At the r²SCAN level, AuLi in Fm-3m, No. 225 shows a calculated band gap of 0.00 eV.